Computed values

[r2SCAN] Sc3Ge2 in P4/mbm: Fermi-level DOS projected onto Sc 3d orbitals (per eV per Sc atom) = 1.12, Fermi-level DOS projected onto Ge 4s orbitals (per eV per Ge atom) = 0.032, Fermi-level DOS projected onto Ge 4p orbitals (per eV per Ge atom) = 0.33
[r2SCAN+rVV10] Hf4SrTe8 in C2/m: Fermi-level DOS projected onto Sr 4d orbitals (per eV per Sr atom) = 0.16, Fermi-level DOS projected onto Hf 5d orbitals (per eV per Hf atom) = 0.91, Fermi-level DOS projected onto Te 5s orbitals (per eV per Te atom) = 0.004, Fermi-level DOS projected onto Te 5p orbitals (per eV per Te atom) = 0.093
[r2SCAN] Al9Ca2Sr in R-3m: Fermi-level DOS projected onto Sr 4d orbitals (per eV per Sr atom) = 0.48, Fermi-level DOS projected onto Ca 3d orbitals (per eV per Ca atom) = 0.34, Fermi-level DOS projected onto Al 3p orbitals (per eV per Al atom) = 0.31
[r2SCAN+U] UPu2F8 in C2/m: Fermi-level DOS projected onto U 6d orbitals (per eV per U atom) = 0.056, Fermi-level DOS projected onto U 5f orbitals (per eV per U atom) = 0.069, Fermi-level DOS projected onto Pu 6d orbitals (per eV per Pu atom) = 0.039, Fermi-level DOS projected onto Pu 5f orbitals (per eV per Pu atom) = 4.56, Fermi-level DOS projected onto F 2p orbitals (per eV per F atom) = 0.026
[r2SCAN+rVV10] CrSbTe4 in C2/m: Fermi-level DOS projected onto Cr 3d orbitals (per eV per Cr atom) = 0.26, Fermi-level DOS projected onto Sb 5s orbitals (per eV per Sb atom) = 0.11, Fermi-level DOS projected onto Sb 5p orbitals (per eV per Sb atom) = 0.11, Fermi-level DOS projected onto Te 5s orbitals (per eV per Te atom) = 0.011, Fermi-level DOS projected onto Te 5p orbitals (per eV per Te atom) = 0.61
[r2SCAN] Zn4Rh2La in P42/mnm: Fermi-level DOS projected onto La 5d orbitals (per eV per La atom) = 0.49, Fermi-level DOS projected onto La 4f orbitals (per eV per La atom) = 0.063, Fermi-level DOS projected onto Rh 4d orbitals (per eV per Rh atom) = 0.33, Fermi-level DOS projected onto Zn 3d orbitals (per eV per Zn atom) = 0.009
[r2SCAN] AlPt2Y in P63/mmc: Fermi-level DOS projected onto Y 4d orbitals (per eV per Y atom) = 0.61, Fermi-level DOS projected onto Pt 5d orbitals (per eV per Pt atom) = 0.16, Fermi-level DOS projected onto Al 3p orbitals (per eV per Al atom) = 0.62
[r2SCAN] AlGa2Pd4Ca in R-3m: Fermi-level DOS projected onto Ca 3d orbitals (per eV per Ca atom) = 0.39, Fermi-level DOS projected onto Pd 4d orbitals (per eV per Pd atom) = 0.23, Fermi-level DOS projected onto Ga 4s orbitals (per eV per Ga atom) = 0.084, Fermi-level DOS projected onto Ga 4p orbitals (per eV per Ga atom) = 0.44, Fermi-level DOS projected onto Al 3p orbitals (per eV per Al atom) = 0.25
[r2SCAN] Mg3PtIn in Pmmn: Fermi-level DOS projected onto Pt 5d orbitals (per eV per Pt atom) = 0.18, Fermi-level DOS projected onto In 5s orbitals (per eV per In atom) = 0.081, Fermi-level DOS projected onto In 5p orbitals (per eV per In atom) = 0.63
[r2SCAN] V5Ru6Ge in P2/m: Fermi-level DOS projected onto V 3d orbitals (per eV per V atom) = 0.72, Fermi-level DOS projected onto Ru 4d orbitals (per eV per Ru atom) = 0.33, Fermi-level DOS projected onto Ge 4s orbitals (per eV per Ge atom) = 0.024, Fermi-level DOS projected onto Ge 4p orbitals (per eV per Ge atom) = 0.097
[r2SCAN] AlGe in Imm2: Fermi-level DOS projected onto Al 3p orbitals (per eV per Al atom) = 0.096, Fermi-level DOS projected onto Ge 4s orbitals (per eV per Ge atom) = 0.017, Fermi-level DOS projected onto Ge 4p orbitals (per eV per Ge atom) = 0.25
[r2SCAN] NiAs-type CrSb: Fermi-level DOS projected onto Cr 3d orbitals (per eV per Cr atom) = 0.52, Fermi-level DOS projected onto Sb 5s orbitals (per eV per Sb atom) = 0.053, Fermi-level DOS projected onto Sb 5p orbitals (per eV per Sb atom) = 0.20
[r2SCAN] Al2Ag4Mg3 in C2/m: Fermi-level DOS projected onto Ag 4d orbitals (per eV per Ag atom) = 0.031, Fermi-level DOS projected onto Al 3p orbitals (per eV per Al atom) = 0.35
[r2SCAN] YZn2Al in Cmcm: Fermi-level DOS projected onto Y 4d orbitals (per eV per Y atom) = 1.07, Fermi-level DOS projected onto Zn 3d orbitals (per eV per Zn atom) = 0.013, Fermi-level DOS projected onto Al 3p orbitals (per eV per Al atom) = 0.37
[r2SCAN+U] BaLa4Mn5O15 in C2/m: Fermi-level DOS projected onto Ba 5d orbitals (per eV per Ba atom) = 0.002, Fermi-level DOS projected onto La 5d orbitals (per eV per La atom) = 0.002, Fermi-level DOS projected onto La 4f orbitals (per eV per La atom) = 0.001, Fermi-level DOS projected onto Mn 3d orbitals (per eV per Mn atom) = 0.21, Fermi-level DOS projected onto O 2p orbitals (per eV per O atom) = 0.053
[r2SCAN] Ir3FeLa2P4 in P-4m2: Fermi-level DOS projected onto La 5d orbitals (per eV per La atom) = 0.43, Fermi-level DOS projected onto La 4f orbitals (per eV per La atom) = 0.076, Fermi-level DOS projected onto Fe 3d orbitals (per eV per Fe atom) = 1.37, Fermi-level DOS projected onto Ir 5d orbitals (per eV per Ir atom) = 0.34, Fermi-level DOS projected onto P 3p orbitals (per eV per P atom) = 0.19
[r2SCAN] La3Pt4Zn4 in Immm: Fermi-level DOS projected onto La 5d orbitals (per eV per La atom) = 0.78, Fermi-level DOS projected onto La 4f orbitals (per eV per La atom) = 0.10, Fermi-level DOS projected onto Pt 5d orbitals (per eV per Pt atom) = 0.14, Fermi-level DOS projected onto Zn 3d orbitals (per eV per Zn atom) = 0.008
[r2SCAN] AuRhNb2 in P4/mmm: Fermi-level DOS projected onto Nb 4d orbitals (per eV per Nb atom) = 0.80, Fermi-level DOS projected onto Rh 4d orbitals (per eV per Rh atom) = 0.52, Fermi-level DOS projected onto Au 5d orbitals (per eV per Au atom) = 0.14
[r2SCAN] Sr2Ir2Zn3 in C2/m: Fermi-level DOS projected onto Sr 4d orbitals (per eV per Sr atom) = 0.40, Fermi-level DOS projected onto Ir 5d orbitals (per eV per Ir atom) = 0.50, Fermi-level DOS projected onto Zn 3d orbitals (per eV per Zn atom) = 0.014
[r2SCAN] Ga6NiMg2 in C2/m: Fermi-level DOS projected onto Ni 3d orbitals (per eV per Ni atom) = 0.44, Fermi-level DOS projected onto Ga 4s orbitals (per eV per Ga atom) = 0.094, Fermi-level DOS projected onto Ga 4p orbitals (per eV per Ga atom) = 0.26
[r2SCAN] CaPdAuGe2 in I-4m2: Fermi-level DOS projected onto Ca 3d orbitals (per eV per Ca atom) = 0.36, Fermi-level DOS projected onto Pd 4d orbitals (per eV per Pd atom) = 0.34, Fermi-level DOS projected onto Au 5d orbitals (per eV per Au atom) = 0.15, Fermi-level DOS projected onto Ge 4s orbitals (per eV per Ge atom) = 0.053, Fermi-level DOS projected onto Ge 4p orbitals (per eV per Ge atom) = 0.45
[r2SCAN] NbRu2Ge in I4/mmm: Fermi-level DOS projected onto Ru 4d orbitals (per eV per Ru atom) = 0.46, Fermi-level DOS projected onto Nb 4d orbitals (per eV per Nb atom) = 0.44, Fermi-level DOS projected onto Ge 4s orbitals (per eV per Ge atom) = 0.026, Fermi-level DOS projected onto Ge 4p orbitals (per eV per Ge atom) = 0.14
[r2SCAN] In4PdCa in Pmma: Fermi-level DOS projected onto Ca 3d orbitals (per eV per Ca atom) = 0.24, Fermi-level DOS projected onto Pd 4d orbitals (per eV per Pd atom) = 0.22, Fermi-level DOS projected onto In 5s orbitals (per eV per In atom) = 0.14, Fermi-level DOS projected onto In 5p orbitals (per eV per In atom) = 0.23
[r2SCAN] Sn2Pd4YCa in P-6m2: Fermi-level DOS projected onto Ca 3d orbitals (per eV per Ca atom) = 0.30, Fermi-level DOS projected onto Y 4d orbitals (per eV per Y atom) = 0.58, Fermi-level DOS projected onto Pd 4d orbitals (per eV per Pd atom) = 0.21, Fermi-level DOS projected onto Sn 5s orbitals (per eV per Sn atom) = 0.035, Fermi-level DOS projected onto Sn 5p orbitals (per eV per Sn atom) = 0.72